First-principles data

Calculations on the (100) surface of tetragonal InCu<sub>8</sub> [I4/mmm] (t<sub>film</sub> = 7.8 Å) with HISS (remark: doubtful: it includes the strain energy of another functional's geometry) yield a γ<sub>surf</sub> of 1.43 J/m^2.
With GGA-PBEsol, we obtain for rhombohedral Co<sub>4</sub>Pt<sub>3</sub>CuO<sub>8</sub> [R-3m] a formation energy per atom of -0.94 eV/atom.
Calculations on the (010) surface of orthorhombic Nb<sub>2</sub>Ta [Cmmm] (t<sub>film</sub> = 20.8 Å) with HSE06 hybrid DFT yield a density of states within about 0.2 eV of the Fermi energy of 1.123 states/eV per atom.
Calculations on Ir4P5N3 [P1] with GGA-PBEsol (remark: doubtful: the gap is so narrow that the bands may be inverted) yield an orientationally averaged effective hole mass (harmonic average) of 0.281 m_e.
Calculations on Ni5AlAs [P4/mmm] with MACE-MPA-0 (machine-learned potential) yield a V/N of 12.3 A^3/atom.
With r2SCAN meta-GGA, we obtain for nickel replacing gold (Ni<sub>Au</sub>) in trigonal In<sub>3</sub>Au<sub>2</sub>PtSc<sub>3</sub> [P31m] (substitution level 1/6) a substitutional energy of 0.93 eV.
Calculations on the (11-20) surface of hexagonal NiPdLa<sub>2</sub>Sb<sub>2</sub> [P-6m2] (t<sub>film</sub> = 6.7 Å) with r2SCAN meta-GGA yield an average nearest-neighbour interatomic distance of 2.729 Å, a film thickness t from the outermost nuclear positions of 5.073 Å and a minimum interatomic distance of 2.461 Å.
Calculations on the (010) surface of orthorhombic sodium ozonide [Imm2] (t<sub>film</sub> = 13.5 Å) with GGA-PBEsol yield a γ<sub>surf</sub> of 0.50 J/m^2.
With r2SCAN meta-GGA, we obtain for the neutral gallium vacancy (V<sub>Ga</sub>) in tetragonal GaIr<sub>2</sub>Mg<sub>2</sub> [P4/mbm] (40-atom supercell) a density of states within about 0.4 eV of the Fermi energy of 0.375 states/eV per atom.
Calculations on bismuth replacing silicon (Bi<sub>Si</sub>) (5-fold site) in tetragonal CoGdSi<sub>3</sub> [I4mm] (substitution level 1/15) with GGA-PBEsol yield a density of states within about 0.4 eV of the Fermi energy of 0.420 states/eV per atom, a spin polarization near the Fermi level of -17.79 %, a net spin magnetization integrated over the cell of 34.27 μB and a maximum local spin moment of 6.918 μB.
Calculations on a nanosheet of monoclinic TiZr<sub>2</sub>S<sub>4</sub>Se<sub>2</sub> [Cm] (1-layer) with HSE06+D3(BJ) (remark: doubtful) yield an E<sub>vac</sub> − E<sub>CBM</sub> of 5.16 eV.
Calculations on a neutral aluminum-on-rhodium antisite (Al<sub>Rh</sub>) (site 1 of 2) in orthorhombic Al<sub>4</sub>CuRh<sub>3</sub> [Pmmm] (32-atom supercell) with r2SCAN+D3(BJ)-ATM yield a density of states within about 0.4 eV of the Fermi energy of 0.335 states/eV per atom.
Calculations on vanadium replacing niobium in high-temperature tetragonal niobium oxide phosphate (substitution level 1/4) with r2SCAN meta-GGA yield a calculated maximum gap around the Fermi energy of 1.957 eV and a calculated E<sub>LUMO</sub> − E<sub>HOMO</sub> of 1.957 eV.
Calculations on the (11-20) surface of hexagonal Cu<sub>3</sub>Ni<sub>2</sub>Pt [P-6m2] (t<sub>film</sub> = 7.7 Å) with r2SCAN meta-GGA yield an average nearest-neighbour interatomic distance of 2.423 Å, a film thickness t from the outermost nuclear positions of 6.833 Å and a minimum interatomic distance of 2.298 Å.
Calculations on a neutral Ca-on-La antisite (site 1 of 4) in CaLa9Y2 [P4/mmm] (24-atom cell) with HSE06 hybrid DFT yield a density of states within about 0.4 eV of the Fermi energy of 1.209 states/eV per atom.
Calculations on the (010) surface of orthorhombic AlGa<sub>2</sub>Mn<sub>3</sub> [Cmmm] (t<sub>film</sub> = 11.4 Å) with HSE06 hybrid DFT (remark: doubtful: it includes the strain energy of another functional's geometry) yield a γ<sub>surf</sub> of 0.73 J/m^2.
With PET-MAD-S 1.6 (machine-learned potential), we obtain for the neutral Sn vacancy in HfSnTe4 [Cmc2_1, no. 36] (36-atom cell, from the pure elements) (remark: doubtful: it includes the strain energy of another functional's geometry) a defect formation energy of 1.53 eV.
Calculations on TaFePt2 [I4/mmm] with EAM (force field) yield a stiffness matrix element C44 of 85.49 GPa, a polycrystalline Poisson's ratio ν (Hill average) of 0.386, a longitudinal acoustic velocity (polycrystalline average) of 4.101 km/s, a transverse elastic wave velocity in the polycrystal of 1.767 km/s and a θ<sub>D</sub> from elastic constants of 243.8 K.
Calculations on the (110) surface of Fe2GeSi [P4/mmm] (5.9 Å film) with r2SCAN meta-GGA (remark: doubtful) yield an E<sub>vac</sub> − E<sub>F</sub> of 4.43 eV.
With vdW-DF-C09, we obtain for lithium replacing potassium (Li<sub>K</sub>) in monoclinic potassium trivanadate [P2<sub>1</sub>/m] (substitution level 1/4) (remark: doubtful: it includes the strain energy of another functional's geometry) a substitutional energy of 1.03 eV.
Calculations on a neutral tantalum-on-molybdenum antisite (Ta<sub>Mo</sub>) in hexagonal MoTaS<sub>4</sub> [P-6m2] (24-atom host supercell, chemical potentials taken from the elemental phases) with SCAN (remark: doubtful: it includes the strain energy of another functional's geometry) yield a defect formation energy of -0.63 eV.
With r2SCAN meta-GGA, we obtain for monoclinic WNb<sub>2</sub>Si<sub>4</sub>Ge<sub>2</sub> [C2] a formation energy per atom of -0.32 eV/atom.
Calculations on a neutral iridium-on-vanadium antisite (Ir<sub>V</sub>) in tetragonal Ir<sub>2</sub>WV [P4/mmm] (32-atom supercell) with r2SCAN+SOC yield a density of states within about 0.4 eV of the Fermi energy of 0.672 states/eV per atom.
Calculations on monoclinic Zn<sub>2</sub>Mg<sub>3</sub>CdO<sub>6</sub> [Cm] with HSE06@PBE yield a calculated bandgap of 3.12 eV.
Calculations on neutral hydrogen in an interstitial position (H<sub>i</sub>) in orthorhombic CdZn<sub>2</sub>Te<sub>3</sub> [Cmc2<sub>1</sub>] (36-atom host supercell, chemical potentials taken from the elemental phases) with r2SCAN meta-GGA yield a defect formation energy of 2.02 eV.
Calculations on Bi substituting for Pb (site 2 of 2) in LiIrPb2O6 [R3] (1 in 8) with vdW-DF3-opt1 (remark: doubtful: it includes the strain energy of another functional's geometry) yield a substitutional energy of -0.53 eV.
With HSEsol, we obtain for nitrogen replacing oxygen (N<sub>O</sub>) (site 4 of 4) in rhombohedral Ti<sub>2</sub>MgO<sub>4</sub> [R3m] (substitution level 1/16) a density of states within about 0.4 eV of the Fermi energy of 0.269 states/eV per atom.
With r2SCAN+SOC, we obtain for the (110) surface of orthorhombic Sn<sub>4</sub>Sr [Cmcm] (t<sub>film</sub> = 9.1 Å) an E<sub>vac</sub> − E<sub>F</sub> of 3.28 eV.
With r2SCAN meta-GGA, we obtain for hafnium replacing scandium (Hf<sub>Sc</sub>) in tetragonal NbSc<sub>2</sub>Si<sub>2</sub> [P4/mbm] (substitution level 1/12) a substitutional energy of -0.37 eV.
Calculations on hexagonal Au<sub>3</sub>Cu [P6<sub>3</sub>/mmc] with r2SCAN meta-GGA yield a density of states within about 0.4 eV of the Fermi energy of 0.275 states/eV per atom.
Calculations on a neutral antimony-on-scandium antisite (Sb<sub>Sc</sub>) (14-fold site) in tetragonal Sn<sub>2</sub>Sc<sub>5</sub>Sb [I4/mcm] (32-atom supercell) with r2SCAN+SOC (remark: doubtful: the average over energy may be far from the value at the Fermi level itself, and can even change the other way) yield a density of states within about 0.4 eV of the Fermi energy of 0.926 states/eV per atom.
Calculations on tantalum replacing zirconium (Ta<sub>Zr</sub>) in tetragonal BZO [I4/mcm] (substitution level 1/8) with HSE06 hybrid DFT (remark: doubtful) yield a net spin magnetization integrated over the cell of 0.000 μB and a maximum local spin moment of 0.000 μB.